First-principles data

[DFT-r2SCAN] FeSc2SiGe (Imm2): atomic volume = 16 Å^3/atom